Calculated properties

Q: What does DFT-r2SCAN give for Ce6NbO12 [R-3]?
A: The volume is 15.2 Å³/atom.

Task: estimate the r2SCAN+rVV10 result for ZnSeCl (0001) [P-3m1, No. 164] (remark: about 1.4 eV less on a face of like energy; the crystal distorts in a learned potential).
Answer: semilocal ionisation energy 8.25 eV and semilocal electron affinity 6.78 eV

Q: What does the study of doping limits (r2SCAN, against HSE06's band edges) give for TeO3 [Fd-3m, No. 227]?
A: The p-type doping limit above the valence-band top is 0.81 eV and the n-type doping limit below the conduction-band bottom is -2.99 eV.

Q: What does DFT-r2SCAN give for CoFeV6N8 [P3m1]?
A: The computed band gap is 0.00 eV.

Task: estimate the r2SCAN+rVV10 result for Cd2SbN3 [Cmc21, No. 36].
Answer: magnetic moment 0.00 μB/atom

Task: estimate the DFT-r2SCAN result for the zirconium tantalum carbide ZrTa2C2 [Immm, No. 71].
Answer: density 11.36 g/cm³, energy above competing phases 50 meV/atom, cohesive energy 8.14 eV/atom and states at Fermi level 0.29 per eV per atom

Task: estimate the DFT-HSE06 result for MgCd2TeSe2 [Cmc21, No. 36].
Answer: computed least direct gap 2.18 eV and computed band gap with spin-orbit coupling 1.98 eV

Q: What does DFT-r2SCAN give for the (10-12) surface of LaZn3N3 [P63/mmc]?
A: The surface energy is 1.05 J/m2.

Task: estimate the DFT-r2SCAN result for the yttrium rhodium selenide Y4RhSe3 [I-43m, No. 217].
Answer: magnetic moment 0.00 μB/atom

Q: What does r2SCAN+rVV10 give for the barium tin telluride Ba3SnTe5 [P63, No. 173] (remark: the magnetic order is undecided)?
A: The magnetic moment is 0.05 μB/atom.

Q: What does learned potential, on a structure that it relaxed and DFT didn't give for the (110) surface of HfTaC2 [P4/mmm]?
A: The adsorption energy of H by a learned potential, on a structure that it relaxed and DFT didn't is 0.18 eV, the adsorption energy of N by a learned potential, on a structure that it relaxed and DFT didn't is 0.44 eV and the adsorption energy of H less that of N by a learned potential, on a structure that it relaxed and DFT didn't is -0.26 eV.

Q: What does DFT-HSE06 give for GdAlO3 perovskite [Pnma]?
A: The largest atomic moment is 6.87 μB, the magnetisation is 0.00 T and the lead of parallel spins over the best other order is -1 meV per magnetic atom.
Measurements on it find an ordered moment of 6.1 μB (for Gd, below 0.83 of the Néel temperature, neutron diffraction).

Q: What does an optimally tuned hybrid (PBE-based, with a spin-orbit correction) give for Na6MgCd8Al8P16 [P1, No. 1]?
A: The computed excess of the least direct gap over the band gap, by the optimally tuned hybrid is 0.00 eV.

Task: estimate the r2SCANh result for the zinc gold oxide Zn26AuO27 [I4/mmm, No. 139].
Answer: computed band gap 1.32 eV

Task: estimate the DFT-HSE06 result for the lanthanum oxide La2O3 [R-3m, No. 166].
Answer: computed least direct gap 5.22 eV
As measured, La2O3 (C-form, Ia-3) has an optical gap of 5.6 eV (film, onset of strong absorption, UV absorption edge).

Task: estimate the r2SCAN+rVV10 result for the thallium copper scandium sulfide Tl4Cu5Sc9S18 [P31m, No. 157].
Answer: volume 21.5 Å³/atom

Q: What does DFT-r2SCAN give for a neutral O vacancy in Cs8W3TeO16 [Pm] (O-rich)?
A: The formation energy is 1.14 eV.

Q: What does DFT-r2SCAN give for the barium scandium ruthenium germanide BaSc3Ru2Ge [P4/nmm, No. 129]?
A: The mean surface energy of the equilibrium shape is 0.54 J/m², the share of the equilibrium shape on its main form of face is 73 %, the flatness of the equilibrium shape is 5.11, the elongation of the equilibrium shape is 1, the sphericity of the equilibrium shape is 0.61 and the formation energy of a 5 nm particle is -0.539 eV per atom.

Task: estimate the r2SCAN+U result for the titanium vanadium oxide TiV4O12 [P213, No. 198].
Answer: shear modulus 32 GPa and Young's modulus 82 GPa

Q: What does the study of adsorption in HSE06+D4 (starting from r2SCAN's structures) give for the (100) surface of NbV7F16 [Immm] (slab: large)?
A: The adsorption energy of H by HSE06+D4 is -0.37 eV.

Task: estimate the r2SCAN+U result for Ni9O14 [P-1].
Answer: magnetic moment 0.35 μB/atom

Q: What does DFT-r2SCAN give for the (01-12) surface of TiPd3Cu2 [P-3m1]?
A: The surface energy is 1.72 J/m2.

Q: What does DFT-r2SCAN give for the cesium cadmium sulfide Cs4Cd6S9 [P1, No. 1]?
A: The shear modulus is 9 GPa and the Young's modulus is 23 GPa.

Task: estimate the r2SCAN+U result for the manganese hafnium selenide MnHf3Se7 [P-3, No. 147].
Answer: magnetic moment 0.00 μB/atom

Task: estimate the DFT-r2SCAN result for D03 TaW3.
Answer: shear modulus 128 GPa and Young's modulus 335 GPa

Q: What does DFT-r2SCAN give for KSbO3 [Fd-3m, No. 227]?
A: The formation energy is -1.77 eV/atom.

Q: What does DFT-HSE06 give for Rb8Sr8BiV7O32 [P1, No. 1]?
A: The computed band gap is 3.86 eV.

Q: What does DFT-r2SCAN give for the (100) surface of SrLa3Cr2Ru2O12 [P1]?
A: The surface energy is 1.48 J/m2.

Task: estimate the DFT-PBEsol result for ilmenite CdTiO3 [R-3, No. 148].
Answer: shear modulus 52 GPa and Young's modulus 142 GPa
Measurements on CdTiO3 (perovskite, Pnma) find a shear modulus of 98 GPa (isotropic aggregate).

Q: What does DFT-PBEsol give for La3GaHf5Se3S10 [C2/m, No. 12]?
A: The magnetic moment is 0.00 μB/atom.

Task: estimate the DFT-r2SCAN result for the hafnium zinc aluminum germanide HfZnAlGe [Pmmm, No. 47].
Answer: shear modulus 49 GPa and Young's modulus 128 GPa

Q: What does r2SCAN+rVV10 give for Cs2La3BiTe4 [Immm]?
A: The formation energy is -1.61 eV/atom.